CdGeSn4S3Se3 in P2/m, #10 was studied in DFT (PBE) (remark: doubtful: it includes the strain energy of another functional's geometry), where its E_mix (ref. Cd2Sn4S3Se3 and Ge2Sn4S3Se3, both P2/m) equals 3.241 meV/atom.